| compound | case | method | spread of initial-state O 1s binding-energy shifts over like sites (maximum minus minimum) [eV] |
|---|---|---|---|
| hydroxylated m-HfO₂(001) at a bridging OH coverage of 7.6 nm⁻² | O atom (bonded to Ru; one of 3 alike) of intact adsorbed RuO4, coverage 0.95 per nm² | r²SCAN on r²SCAN+rVV10 geometries | 0.20 |